pair of neutral Mg and Ca atoms in vacuum, lowest electronic state found, classical scattering by the repulsive part of the potential, by centre-of-mass energy | scalar-relativistic ωB97M-V (remark: not checked against measurements) | momentum-transport cross section for collisions at 100 eV 3.26 Å² | momentum-transport cross section for collisions at 300 eV 1.63 Å² | momentum-transport cross section for collisions at 1000 eV 0.723 Å² | momentum-transport cross section for collisions at 3000 eV 0.305 Å²
an isolated pair of neutral Be and Cr atoms, lowest electronic state found, classical scattering by the repulsive part of the potential, by centre-of-mass energy | scalar-relativistic CCSD(T) (remark: not checked against measurements) | momentum-transport cross section for collisions at 100 eV 1.70 Å² | momentum-transport cross section for collisions at 300 eV 0.895 Å² | momentum-transport cross section for collisions at 1000 eV 0.364 Å² | momentum-transport cross section for collisions at 3000 eV 0.141 Å²
pair of neutral Cl and Au atoms in vacuum, lowest electronic state found, classical scattering by the repulsive part of the potential, by centre-of-mass energy | scalar-relativistic MP2 (remark: not checked against measurements; less sure, as one determinant describes the pair poorly) | momentum-transport cross section for collisions at 1000 eV 1.46 Å²
pair of neutral Fe and Mo atoms in vacuum, lowest electronic state found, classical scattering by the repulsive part of the potential, by centre-of-mass energy | scalar-relativistic LDA (remark: not checked against measurements) | momentum-transport cross section for collisions at 100 eV 3.49 Å² | momentum-transport cross section for collisions at 300 eV 2.31 Å² | momentum-transport cross section for collisions at 1000 eV 1.35 Å² | momentum-transport cross section for collisions at 3000 eV 0.713 Å²
an isolated pair of neutral S and Ti atoms, lowest electronic state found, classical scattering by the repulsive part of the potential, by centre-of-mass energy | scalar-relativistic LDA (remark: not checked against measurements) | momentum-transport cross section for collisions at 100 eV 3.12 Å² | momentum-transport cross section for collisions at 300 eV 1.89 Å² | momentum-transport cross section for collisions at 1000 eV 0.879 Å² | momentum-transport cross section for collisions at 3000 eV 0.390 Å²
pair of neutral Mo and Sb atoms in vacuum, lowest electronic state found, classical scattering by the repulsive part of the potential, by centre-of-mass energy | scalar-relativistic PBE0 (remark: not checked against measurements) | momentum-transport cross section for collisions at 100 eV 5.47 Å² | momentum-transport cross section for collisions at 300 eV 3.42 Å² | momentum-transport cross section for collisions at 1000 eV 1.89 Å² | momentum-transport cross section for collisions at 3000 eV 1.03 Å²
pair of neutral Se and Hf atoms in vacuum, lowest electronic state found, classical scattering by the repulsive part of the potential, by centre-of-mass energy | scalar-relativistic LDA (remark: not checked against measurements) | momentum-transport cross section for collisions at 100 eV 4.71 Å² | momentum-transport cross section for collisions at 300 eV 3.02 Å² | momentum-transport cross section for collisions at 1000 eV 1.70 Å² | momentum-transport cross section for collisions at 3000 eV 0.953 Å²
pair of neutral Sn and Ba atoms in vacuum, lowest electronic state found, classical scattering by the repulsive part of the potential, by centre-of-mass energy | scalar-relativistic CCSD(T) (remark: not checked against measurements) | momentum-transport cross section for collisions at 100 eV 6.15 Å² | momentum-transport cross section for collisions at 300 eV 3.82 Å² | momentum-transport cross section for collisions at 1000 eV 2.14 Å² | momentum-transport cross section for collisions at 3000 eV 1.14 Å²
pair of neutral Cu and Ru atoms in vacuum, lowest electronic state found, classical scattering by the repulsive part of the potential, by centre-of-mass energy | scalar-relativistic r²SCAN (remark: not checked against measurements) | momentum-transport cross section for collisions at 100 eV 3.91 Å² | momentum-transport cross section for collisions at 300 eV 2.49 Å² | momentum-transport cross section for collisions at 1000 eV 1.40 Å² | momentum-transport cross section for collisions at 3000 eV 0.765 Å²
pair of neutral Zn and In atoms in vacuum, lowest electronic state found, classical scattering by the repulsive part of the potential, by centre-of-mass energy | scalar-relativistic MP2 (remark: not checked against measurements) | momentum-transport cross section for collisions at 100 eV 4.42 Å² | momentum-transport cross section for collisions at 300 eV 2.85 Å²
pair of neutral He and Ni atoms in vacuum, lowest electronic state found, classical scattering by the repulsive part of the potential, by centre-of-mass energy | scalar-relativistic Hartree-Fock (remark: not checked against measurements) | momentum-transport cross section for collisions at 100 eV 1.15 Å² | momentum-transport cross section for collisions at 300 eV 0.549 Å² | momentum-transport cross section for collisions at 1000 eV 0.222 Å² | momentum-transport cross section for collisions at 3000 eV 0.0793 Å²
an isolated pair of neutral Na and Al atoms, lowest electronic state found, classical scattering by the repulsive part of the potential, by centre-of-mass energy | scalar-relativistic MP2 (remark: not checked against measurements) | momentum-transport cross section for collisions at 100 eV 2.31 Å² | momentum-transport cross section for collisions at 300 eV 1.31 Å² | momentum-transport cross section for collisions at 1000 eV 0.529 Å² | momentum-transport cross section for collisions at 3000 eV 0.210 Å²
pair of neutral Pd and Ag atoms in vacuum, lowest electronic state found, classical scattering by the repulsive part of the potential, by centre-of-mass energy | scalar-relativistic PBE0 (remark: not checked against measurements) | momentum-transport cross section for collisions at 100 eV 5.10 Å² | momentum-transport cross section for collisions at 300 eV 3.27 Å² | momentum-transport cross section for collisions at 1000 eV 1.85 Å² | momentum-transport cross section for collisions at 3000 eV 1.03 Å²
an isolated pair of neutral Be and Pb atoms, lowest electronic state found, classical scattering by the repulsive part of the potential, by centre-of-mass energy | scalar-relativistic MP2 (remark: not checked against measurements) | momentum-transport cross section for collisions at 100 eV 2.76 Å² | momentum-transport cross section for collisions at 300 eV 1.54 Å² | momentum-transport cross section for collisions at 1000 eV 0.700 Å²
an isolated pair of neutral V and Cs atoms, lowest electronic state found, classical scattering by the repulsive part of the potential, by centre-of-mass energy | scalar-relativistic MP2 (remark: not checked against measurements; less sure, as one determinant describes the pair poorly) | momentum-transport cross section for collisions at 100 eV 4.75 Å² | momentum-transport cross section for collisions at 300 eV 2.90 Å² | momentum-transport cross section for collisions at 1000 eV 1.50 Å² | momentum-transport cross section for collisions at 3000 eV 0.776 Å²
isolated system of two neutral calcium atoms, lowest electronic state found, classical scattering by the repulsive part of the potential, by centre-of-mass energy | scalar-relativistic MP2 (remark: not checked against measurements; less sure, as one determinant describes the pair poorly) | momentum-transport cross section for collisions at 100 eV 3.69 Å² | momentum-transport cross section for collisions at 300 eV 2.02 Å² | momentum-transport cross section for collisions at 1000 eV 0.961 Å² | momentum-transport cross section for collisions at 3000 eV 0.427 Å²